r2SCAN+rVV10 predicts that the P21/c monoclinic phase of ZrO₂ with Ba dopants at 3.12% of cation sites and charge-neutralizing O vacancies at 1.56% of sites (Zr₃₁BaO₆₃ SQS supercell, one configuration, matched to the polar phase's (001) plane at -3% biaxial strain, own lowest-energy orientation) has an effective number of nearest neighbors of Ba of 6.0, an average length of bonds to Ba of 2.547 Å, an effective number of nearest neighbors of Zr of 6.5, an average length of bonds to Zr of 2.114 Å, an effective number of nearest neighbors of O of 3.3 and an average length of bonds to O of 2.113 Å.